Computed values

Crystal	Space group	Case	Method	Result
Ni2AuInBi intermetallic	P3m1	-	PBEsol	elastic constant C33 157.0 GPa; elastic constant C44 43.27 GPa; Poisson's ratio (Voigt–Reuss–Hill average) 0.354; longitudinal acoustic velocity (polycrystalline average) 3.710 km s⁻¹; transverse wave speed c_T in a polycrystalline solid 1.761 km s⁻¹; elastic-constant Debye temperature T_D 226.1 K
Ga5As4Sb(010) surface	Cm	4.1 Å film	HSE06@PBE	electron affinity 3.44 eV